| Crystal | Symmetry | System | Method | Remark | Result |
|---|---|---|---|---|---|
| Co-doped Σ5 (001) twist grain boundary of fcc Ir | - | replacing Ir, 2.71 solute atoms per nm² | PBEsol + Landauer transport | the same calculation in r2SCAN missed its lab check on pure metals' clean boundaries; the functionals differ widely on the added resistance; what a magnetic solute adds depends strongly on the functional; the functionals differ on the solute's moment; may not be converged | spin-up specific resistance 1.37 fΩ m²; AR_↓ 1.23 fΩ m² |
| gaseous Y(allyl)3 | - | name: tris(allyl)yttrium | r2SCAN-D4//ωB97X-D3(BJ) | not checked against measurements | vertical IE 6.93 eV; adiabatic ionization energy (AIE) 6.89 eV; adiabatic electron affinity (AEA) 0.47 eV; E(neutral) − E(anion) at the anion's equilibrium geometry 0.60 eV |
| hafnium zirconate (HfZrO4) | Pc, no. 7 | titanium–aluminum complex (TiHf–AlHf), atomically ordered alloy, global-minimum geometry for each charge state q | HSE | the supercell may bias an open shell's anisotropy; not checked against measurements | change in defect formation energy at -1.5% volumetric strain under hydrostatic deformation, charge state -2, Fermi level at the VBM -18 meV; change in defect formation energy at +1.5% volumetric strain under hydrostatic deformation, charge state -2, Fermi level at the VBM 2 meV; ΔE_form (-2% biaxial strain, (001) plane, q = -2, EF at VBM) -108 meV; ΔE_form (+2% biaxial strain, (001) plane, q = -2, EF at VBM) -118 meV; change in defect formation energy at -1% strain under uniaxial stress along [100], charge state -2, Fermi level at the VBM 2 meV; change in defect formation energy at +1% strain under uniaxial stress along [100], charge state -2, Fermi level at the VBM -27 meV |
| Ru_4/GaN(10-10) (clean surface) | - | unreacted adsorbed state | r2SCAN+rVV10 | this method missed its lab check; a larger cell may hold a lower, longer shape; its magnetic state differs between methods | total energy difference, heaped or upright configuration minus flat-lying configuration 0.40 eV |
| a-TiO2 | - | reaction Ti-O + HCl → Ti-Cl + H-O of one molecule with one Ti-O bond, site-averaged over 3 representative bonds | rev-vdW-DF2 on r2SCAN+rVV10 geometries | the same calculation in r2SCAN+rVV10 missed its lab check on reaction energies; a learned potential made the glass; the search is unsure in glasses with a metal; many such bonds gave no path; at some sites the attacked bond doesn't fully break | product-state energy with the free molecule plus empty glass as the zero of energy (negative = more stable) 1.25 eV |
| wurtzite-phase Al0.75Sc0.25N in which arsenic occupies 2.08% of the anion positions | - | zero stress, single Al36Sc12N47As SQS, homogeneous polarization switching via the nonpolar h-BN-like phase | GGA-PBEsol | not checked against measurements | energy barrier for polarization reversal 126.4 meV per formula unit; E_reversed − E_initial (dopants fixed in place) 14.8 meV per formula unit; Ps along c (ΔP/2) 111.9 μC/cm2 |
| hydroxylated α-quartz SiO2(0001) (9.7 geminal OH/nm²) | - | Ti atom (bonded to 4 F, and to 2 O of the surface) of intact adsorbed TiF4, coverage 0.70 × 10¹⁴ cm⁻² | HSE06 ΔSCF on r2SCAN+rVV10 geometries | not checked against measurements; less sure, as electrons probably drifted into a level that the hole pulls down; less sure for a transition metal in a compound | ΔBE(Ti 2p3/2) vs. gas-phase TiF4 (reference Ti bonded to 4 F) -2.04 eV |
| transition state 2 for oxidative attack of aqueous H2O2 on the Ge-Se bond of the GeSe model cluster GeH2(OH)-SeGeH3 | - | 3 further explicit waters, etchant at 1 mol/L, multistep oxidation; at this point: 2 H transfers | B3LYP-D4/C-PCM | - | length of the Ge–Se bond to the leaving group 2.524 Å; modulus of the imaginary frequency ωi 529 cm-1 |
| inward diffusion of O at the Si-terminated Mo3Si(110) surface | - | the most weakly bound atom of an adsorbed layer of 4.4 O atoms/nm² (3 per cell), with the others left on the surface, from its most stable site up to 2.15 Å deep to that 2.15 to 4.3 Å deep | rev-vdW-DF2 | not checked against measurements; a host atom moved far off its site; not the effective barrier, as the route passes a lower minimum that would trap the atom | transition-state energy relative to the initial state, excluding zero-point energy 2.04 eV |
| clean diamond C(100)(2×1), symmetric-dimer reconstruction | - | surface C atom (bonded to 3 C, and to O of the adsorbate; 0.1 Å above the adsorbate-free surface's top heavy atom) beside reacted EtOH (split into C2H5O (on C) and H (on C)), coverage 0.99 × 10¹⁴ cm⁻² | r2SCAN+rVV10 | other products may be lower | length of the shortest carbon–carbon bond 1.53 Å; d_max(C–C) 1.63 Å; C(surface)-O(adsorbate) bond distance 1.39 Å |
| a-InGaZnO (In:Ga:Zn = 2:3:1) | - | Ga atom (neighbours O at 1.82, 1.91 and 1.92 Å; H at 1.61 Å; nearest metal Ga at 2.87 Å; 1.62 Å from the defect) at an O vacancy holding one H (charge +1; as H on metal; the missing O was bonded to 2 Ga and 1 Zn; nearest metals Ga at 1.7 Å, Ga at 1.7 Å, Zn at 2.6 Å, Ga at 3.5 Å and Zn at 3.5 Å) | HSE06 ΔSCF on r2SCAN geometries | not checked against measurements; a learned potential made the glass; includes a lasting rearrangement of the glass; without the cell's charged background, about 0.2 eV higher per unit of positive charge | Ga 2p core-level binding energy shift relative to the Ga average in the defect-free film 0.23 eV |
| zirconium disilicide (ZrSi2) | Cmcm, no. 63 | Nb solute, chemical-potential range limited by precipitation of the pure elements or by vacancies forming spontaneously, without other compounds as competing phases | RPBE on r2SCAN geometries | the same calculation in r2SCAN missed its lab check | Q (V_Zr mechanism, equilibrium, Zr-rich, from the most stable site) 8.02 eV; Si-rich equilibrium activation enthalpy of diffusion via V_Zr, with its most stable site as the zero of energy 6.19 eV |
| hydrogen-passivated Si(100)-2×1 surface with one hydrogen atom on each dimer atom | - | etch step (*Si)2(*SiH)SiBr + Br2(g) → (*Si)(*SiH)SiBr2 + *SiBr (Br2 breaking the Si-Si back bond), simulation cell of 1.18 nm² | r2SCAN+rVV10 | its k-points omit Γ, so the gap may be too wide | highest occupied orbital energy of the initial slab on the absolute vacuum scale -5.45 eV; E_LUMO − E_vac of the slab before reaction -3.78 eV; position of the slab's highest occupied electronic level after the step and loss of any gaseous product (vacuum level set to zero) -5.61 eV; position of the slab's lowest empty electronic level after the step and loss of any gaseous product (vacuum level set to zero) -3.89 eV |
| cadmium(II) telluride (CdTe) | F-43m, no. 216 | tensile loading in the [221] direction, uniaxial stress state | RPBE | - | true tensile stress σ at ε = 1% 0.40 GPa; true tensile stress σ at ε = 2.5% 0.96 GPa; true tensile stress σ at ε = 5% 1.88 GPa; true tensile stress σ at ε = 7.5% 2.69 GPa; true tensile stress σ at ε = 10% 3.35 GPa; true tensile stress σ at ε = 12.5% 3.86 GPa |
| zinc-blende-type AlN alloyed with Ca and Ge at cation fractions of 4.17% and 4.17%, respectively | - | cell and ions relaxed to zero stress, single Al44Ca2Ge2N48 SQS cell | GGA-PBEsol | not checked against measurements | energy referenced to the wurtzite polymorph 57.7 meV per formula unit |
| gas-phase reaction MoO2Br2 + SiCl(OSiH3)3 → MoO2BrCl + SiBr(OSiH3)3 | - | second reactant: a molecular model of a chloride; surface modeled: silica | transition-state theory with Eckart tunneling on PW6B95-D3(BJ)//ωB97X-D3(BJ) | not checked against measurements | base-10 logarithm of the limiting high-pressure rate constant k∞ in cm³ molecule⁻¹ s⁻¹ at 100 °C -31.5; base-10 logarithm of the limiting high-pressure rate constant k∞ in cm³ molecule⁻¹ s⁻¹ at 200 °C -28.5; base-10 logarithm of the limiting high-pressure rate constant k∞ in cm³ molecule⁻¹ s⁻¹ at 300 °C -26.4; base-10 logarithm of the limiting high-pressure rate constant k∞ in cm³ molecule⁻¹ s⁻¹ at 400 °C -24.9 |
| amorphous gallium-zinc oxide (1:5 Ga:Zn) | - | Zn atom (bonded to 4 O; 2.67 Å from the defect) at interstitial H (charge +1; as a hydroxyl; nearest metals Zn at 2.6 Å, Zn at 2.6 Å, Zn at 2.7 Å, Zn at 3.1 Å and Ga at 3.4 Å) | r²SCAN | such values missed their lab check; a learned potential made the glass; includes a lasting rearrangement of the glass | ⁶⁷Zn C_Q 24.4 MHz; quadrupolar asymmetry parameter ηQ 0.51 |
| Al1 Sc2 | P63/mmc, no. 194 | randomly located aluminum vacancy defects (V_Al), c = 5.9/100 per lattice site, or 18% relative to Al sites only | GGA-PBEsol | many defects may have changed form on relaxing | typical dNN(Al–Al) 4.01 Å; typical interatomic distance from aluminum to the closest scandium atom 2.80 Å; typical dNN(Sc–Sc) 3.03 Å |
| amorphous indium-zinc oxide (2:1 In:Zn) | - | O atom (bonded to 2 In and 1 Zn; to 3 In and 1 Zn without the defect; 1.68 Å from the defect) at interstitial H (charge -1; as a hydroxyl; nearest metals In at 2.4 Å, In at 2.7 Å, In at 2.7 Å, In at 2.8 Å and Zn at 2.8 Å) | r²SCAN | not checked against measurements; a learned potential made the glass; the structure isn't a minimum in HSE06; it may ionize in a larger cell; metals trap two of the electrons, and in HSE06 such forms are almost never as stable as charge +1; without the cell's charged background, about 0.2 eV higher per unit of positive charge; with the core hole its sign may differ | O 1s binding energy shift in the initial-state approximation, relative to the O mean in the pristine film -0.25 eV; initial-state chemical shift of the O 1s XPS binding energy from the same atom's defect-free value -0.55 eV |
| (21-31) twin in hcp Ru with Ag atoms at the boundary | - | replacing Ru, 3.21 solute atoms per nm² | r²SCAN | - | nearest-neighbour Ag–Ru spacing (minimum) 2.69 Å; Bader partial charge on the Ag solute -0.10 e; expansion normal to the boundary relative to the clean boundary 0.14 Å |
| hydroxylated (0001) surface of wurtzite ZnO with 5.6 bridging OH groups per nm² | - | O atom (bonded to H and O, and to Zn of the surface; donating an H bond to O; one of 2 alike) of intact adsorbed H2O2, coverage 0.92 × 10¹⁴ cm⁻² | r2SCAN on r2SCAN+rVV10 geometries | the slab has an unscreened polarization field; at best metastable, as a reacted form is lower; a bond of the surface opens | ground-state partial charge on O from Bader analysis -0.69 e; peak-to-peak variation of the initial-state oxygen 1s shift among like atoms 0.07 eV |
| otherwise clean (10-10)-oriented InN surface | - | reaction GaCl3(g) + NH2* → NH(GaCl2)* + HCl(g) (exchange with a surface group; the two bonds swap partners) at a surface In atom, neighbouring N capped by H, 1.61 nm² simulation cell | RPBE//r2SCAN+rVV10 | not checked against measurements; the surface rearranged as it relaxed | ΔE_ads before reaction (negative if bound) -2.02 eV; ΔE_rxn from the separated reactants to the separated products 0.94 eV |
| Ge(100)-(2×1) with one OH and one H per dimer, all OH on the same side of the dimer row | - | reaction O-H* + Ta(NMe2)5 → O-Ta(NMe2)4* + HNMe2 (first ligand exchange), A = 1.28 nm² per surface cell | HSE06-D3(BJ)//r2SCAN+rVV10 with a ωB97M-V cluster correction | r2SCAN+rVV10 missed its lab check on barriers | forward reaction barrier from the adsorbed state 0.15 eV; relative energy of the transition state (zero = separated reactants) -1.00 eV; reverse barrier from the adsorbed products 1.46 eV; maximum uphill energy along the full pathway through desorption, from any state to any later one 1.04 eV |
| gaseous TeI3 | - | name: tellurium triiodide | G0W0@ωB97X-D3(BJ)//ωB97X-D3(BJ) | not checked against measurements | BE of occupied level 13 (levels counted from the highest, degeneracies grouped) 18.7 eV; BE of occupied level 14 (levels counted from the highest, degeneracies grouped) 19.1 eV; BE of occupied level 15 (levels counted from the highest, degeneracies grouped) 21.0 eV; BE of occupied level 16 (levels counted from the highest, degeneracies grouped) 21.3 eV; BE of occupied level 17 (levels counted from the highest, degeneracies grouped) 23.0 eV |
| gaseous Ru(C2Me2)(CO)3 | - | name: (2-butyne)tricarbonylruthenium | binary-encounter-Bethe (BEB) theory on G0W0 levels//ωB97X-D3(BJ) | not checked against measurements | total electron ionization (EI) cross-section maximum 25.5 Å²; electron ionization (EI) cross-section peak energy 80 eV |
| second intermediate that forms as the H2PO4⁻ ion splits the Si–N bond of an aqueous Si(NH2)2F-N(SiH3)2 cluster used to model Si3N4 | - | 3 further explicit waters, etchant at 1 mol/L, associative path; at this point: adduct | B3LYP-D4/C-PCM | - | length of the Si–N bond to the leaving group 1.734 Å; silicon–oxygen distance in the new bond 1.641 Å; angle θ between the newly formed bond and the bond to the leaving group (LG) 114 ° |
| wurtzite aluminium nitride | - | nickel substitutional on aluminum (NiAl), q = -1, S = 2/2, without phonon–carrier scattering, n_def = 1×10²⁰ cm⁻³ | HSE06 (partly with r2SCAN force constants) + T-matrix and Boltzmann transport | the same calculation in r2SCAN missed its lab check on dopants that give free carriers; the defect's scattering is probably a little low; leaves out scattering by the defect's spin or reorientation; from a small supercell, whose images affect the defect strongly; the force constants are rough | mean phonon scattering rate at 2 THz due solely to defect-induced IFC changes 4.7 ns⁻¹; mean phonon scattering rate at 3 THz due solely to defect-induced IFC changes 49 ns⁻¹; mean phonon scattering rate at 4 THz due solely to defect-induced IFC changes 180 ns⁻¹; mean phonon scattering rate at 6 THz due solely to defect-induced IFC changes 90 ns⁻¹; mean phonon scattering rate at 8 THz due solely to defect-induced IFC changes 82 ns⁻¹; mean phonon scattering rate at 12 THz due solely to defect-induced IFC changes 60 ns⁻¹ |
| adsorbate-free GaAs(110) | - | reaction H2O(g) → OH* + H* (dissociative adsorption; OH goes to the Ga atom and H to the As atom) at two bonded surface atoms (bare Ga and bare As), A = 1.35 nm² per surface cell | transition-state theory on ωB97M-V//r2SCAN+rVV10 | r2SCAN+rVV10 missed its lab check on barriers | log10 of the gas-surface reaction rate in s⁻¹ per free site at a reactant gas pressure of 1 Torr and 400 °C -2.7; log10 of the gas-surface reaction rate in s⁻¹ per free site at a reactant gas pressure of 1 Torr and 550 °C -1.7; log10 of the gas-surface reaction rate in s⁻¹ per free site at a reactant gas pressure of 1 Torr and 700 °C -1.0; log10(k/s⁻¹) from the adsorbed state at 400 °C 1.4; log10(k/s⁻¹) from the adsorbed state at 550 °C 3.6; log10(k/s⁻¹) from the adsorbed state at 700 °C 5.0 |
| amorphous Ga2O3 | - | O atom (bonded to 3 Ga at 1.90 to 1.92 Å), no defects, quench #5 | LAK on r2SCAN geometries | such values missed their lab check; a learned potential made the glass | NQCC C_Q for ¹⁷O 4.80 MHz |
| Sn on Si's site near the interface of SiO2 on Si0.75Ge0.25(001) strained to Si | - | d = 1.1 Å from interface 1 into a-SiO2, local coordination 4 × O | HISS | one site in one model; shallow levels aren't counted | stable charge state for EF from EV to EC in Si0.75Ge0.25 0.00 e |
| bare monoclinic ZrO2(-111) | - | band of the rock of CH3 bonded to N (mixed with the antisymmetric N-C stretch of CH3 bonded to N; the 2nd highest in wavenumber of 3 such; 3 modes per cell) at the reacting site after the step SiMe3(NMe2) → SiMe3* + NMe2*, 1.3 nm² cell | GGA-PBEsol | not checked against measurements; the product may have lower forms | infrared band strength per cell for out-of-plane polarisation 3.8 km/mol |
| diplatinum silicide (Pt2Si) | I4/mmm, no. 139 | free-standing (101) slab, 2.96 nm thick,, 27 atomic planes, both surfaces ending in Pt 0.82 Å above the adjacent Si plane as cut | r²SCAN | - | density of states at the Fermi level 0.253 states/(eV atom) |